| Crystal | Symmetry | System | Method | Calculated band-gap energy [eV] |
|---|---|---|---|---|
| CuIn3Lu4 | P4/mmm | +2.4% (001) biaxial strain | SG4 | 0.00 |
| CdMg4Se8Zn3 | C2 | +3% [001] uniaxial strain | r2SCAN-L | 2.08 |
| NiCo4 | I4/mmm | - | PBEsol+SOC | 0.00 |
| CMg2NTi4 | P-3m1 | -1% [0001] uniaxial strain | SCAN | 0.00 |
| Ba3O5Si | I4/mcm | - | RS-DDH | 5.86 |
| Pb4Pd3 | C2/m | - | MS-B86bl | 0.00 |
| β-Br3CsSn | - | lattice fixed to that of CsPbBr3 | revM11 | 5.88 |
| Eu2FH3 | P-3m1 | - | WC | 0.00 |
| FeN | F-43m | lattice fixed to that of ZnN | HSE | 0.00 |
| C4H6 | C2/m | -1.5% biaxial strain in the (001) plane | HSE06+D3(BJ) | 6.07 |
| CaCu4In | F-43m | - | HSE | 0.00 |
| C4H12Ge | Pnma | - | HSE06+D3(BJ) | 6.88 |